Calculated properties

With r2SCAN, we obtain for monoclinic CaB2O4 (Cc) an average volume of calcium atoms by Bader partitioning of 12.4 Å^3, an average volume of boron atoms by Bader partitioning of 1.3 Å^3 and an average volume of oxygen atoms by Bader partitioning of 13.6 Å^3.
With r2SCAN, we obtain for rhombohedral intermetallic Hf2VIr3 (R-3m) an average volume of hafnium atoms by Bader partitioning of 13.4 Å^3, an average volume of vanadium atoms by Bader partitioning of 9.8 Å^3 and an average volume of iridium atoms by Bader partitioning of 20.4 Å^3.
Calculations on tetragonal intermetallic Ga8Al (I4/mmm) with r2SCAN yield an average volume of gallium atoms by Bader partitioning of 18.2 Å^3 and an average volume of aluminum atoms by Bader partitioning of 15.1 Å^3.
With r2SCAN, we obtain for Ti2Zn3 (I4/mmm) an average volume of titanium atoms by Bader partitioning of 12.2 Å^3 and an average volume of zinc atoms by Bader partitioning of 17.0 Å^3.